Q: What does r²SCAN+rVV10 on rescaled r²SCAN geometries give for the V_Ti–H complex in TiTaN2 (I4_1/amd, tetragonal) (remark: not checked against measurements; the real crystal is probably full of vacancies, unlike this ideal one)?
A: The log10 of the vacancy concentration per host atom required to trap 50% of the H at 100 °C is -15.1, the log10 of the vacancy concentration per host atom required to trap 50% of the H at 400 °C is -8.5 and the log10 of the vacancy concentration per host atom required to trap 50% of the H at 800 °C is -5.5.